Compound	System	Method	Remark	E_f at the most stable site (q = +1) [eV]	Defect formation energy at the lowest-energy site (q = -1, only the hydride counted for q = -1) [eV]
interstitial H in amorphous In-Ga-Zn oxide (In:Ga:Zn = 1:3:6)	mean over samples, Fermi level at the conduction band minimum, against ½H2	HSE06 (relaxed in HSE06)	a learned potential made the glass; not checked against measurements	-0.73	0.22